formula; space group; system; functional; remark; result
TiTa4NbGe3; R3; -; HSE06; -; density of states within about 0.4 eV of the Fermi level 0.379 states/eV per atom
Be4Sn4P4Bi3Sb; P1; -; PBEsol; -; formation energy -0.01 eV/atom
ordered AgGaSe1.5Te0.5; C2; point defect Sn_Ga, 1 out of 8; PBEsol; -; substitution energy 1.10 eV
BaMg2P2O8; P-3; (10-11) face, 8.0 Å slab; r2SCAN+D3(BJ)-ATM; doubtful: it includes the strain energy of another functional's geometry; surface energy 0.54 J/m2